harmonic transition-state theory on rev-vdW-DF2 run on the reaction dmpd* → CH3C(CH2)CHC(CH2)CH2* + H* on Ru(10-15), dmpd: 2,4-dimethylpentadienyl (remark: this method missed its lab check on barriers) finished: log10 of the forward rate constant in s⁻¹ (200 °C) = 6.0, log10 of the forward rate constant in s⁻¹ (300 °C) = 7.2, log10 of the forward rate constant in s⁻¹ (400 °C) = 8.1, log10 of the backward rate constant in s⁻¹ (300 °C, per site at unit coverages) = 5.3
harmonic transition-state theory on optB88-vdW//rev-vdW-DF2 run on the reaction CCHCH2CCCH2CH2CHO* → CCHCH2CCCH2CH2CO* + H* on Ir(211) (remark: the same calculation in rev-vdW-DF2 missed its lab check on barriers) finished: log10 of the forward rate constant in s⁻¹ (200 °C) = 8.9, log10 of the forward rate constant in s⁻¹ (300 °C) = 9.7, log10 of the forward rate constant in s⁻¹ (400 °C) = 10.2, log10 of the backward rate constant in s⁻¹ (300 °C, per site at unit coverages) = 3.8
harmonic transition-state theory on rev-vdW-DF2 run on formation of NH2* and H* from NH3* on the Rh(111) slab with Cp preadsorbed at a surface density of 1.9 nm⁻², slab area 1.57 × 10⁻¹⁴ cm² per cell (remark: this method missed its lab check on clean surfaces' barriers) finished: log10 of the forward rate constant in s⁻¹ (200 °C) = 1.8, log10 of the forward rate constant in s⁻¹ (300 °C) = 3.7, log10 of the forward rate constant in s⁻¹ (400 °C) = 5.1, log10 of the backward rate constant in s⁻¹ (300 °C, per site at unit coverages) = 4.2, log10 of the reaction probability per collision from the gas (300 °C, if the layer doesn't block it) = -4.5
harmonic transition-state theory on r²SCAN+rVV10//rev-vdW-DF2 run on ring opening of adsorbed cyclo[CCCH(O)CHCH] to CHCHCCCHO* on Mo(321) (remark: the same calculation in rev-vdW-DF2 missed its lab check on barriers) finished: log10 of the forward rate constant in s⁻¹ (200 °C) = 9.2, log10 of the forward rate constant in s⁻¹ (300 °C) = 9.9, log10 of the forward rate constant in s⁻¹ (400 °C) = 10.4, log10 of the backward rate constant in s⁻¹ (300 °C) = 5.1
harmonic transition-state theory on rev-vdW-DF2 run on elementary step *SiHCl3 → *SiHCl2 + *Cl on tetragonal-phase MoSi2(110) with mixed Mo/Si termination (remark: this method missed its lab check on barriers) finished: log10 of the forward rate constant in s⁻¹ (200 °C) = 10.8, log10 of the forward rate constant in s⁻¹ (300 °C) = 11.1, log10 of the forward rate constant in s⁻¹ (400 °C) = 11.4, log10 of the backward rate constant in s⁻¹ (300 °C, per site at unit coverages) = 8.8, log10 of the reaction probability per collision from the gas (300 °C) = 0.0
harmonic transition-state theory on optB88-vdW//rev-vdW-DF2 run on bond scission in Mo(NH)I3* to give MoI3* and NH* on a β-Mo2N(001) slab terminated by Mo and N atoms (remark: the same calculation in rev-vdW-DF2 missed its lab check on barriers; the program warned about an electronic state; only an estimate, as no saddle converged) finished: log10 of the forward rate constant in s⁻¹ (200 °C) = 2.8, log10 of the forward rate constant in s⁻¹ (300 °C) = 4.6, log10 of the forward rate constant in s⁻¹ (400 °C) = 5.9
harmonic transition-state theory on RPBE//rev-vdW-DF2 run on reaction TiCl* → Ti* + Cl* on Si-terminated C54-TiSi2(111) precovered with 8.8 Si per nm², slab area 1.36 × 10⁻¹⁴ cm² per cell finished: log10 of the forward rate constant in s⁻¹ (200 °C) = 0.8, log10 of the forward rate constant in s⁻¹ (300 °C) = 2.7, log10 of the forward rate constant in s⁻¹ (400 °C) = 4.1, log10 of the backward rate constant in s⁻¹ (300 °C, per site at unit coverages) = 10.4